Pnma CaZrO3(100) on F-43m GaN(110) by r2SCAN+rVV10 => work of separation 1.75 J/m², shortest distance across 1.92 Å, interface dipole -1.11 eV
I4/mcm Hf2Ge(112) on P21/c MoO2(10-1) by r2SCAN+rVV10 => work of separation 3.46 J/m², shortest distance across 2.01 Å, contact potential -1.07 eV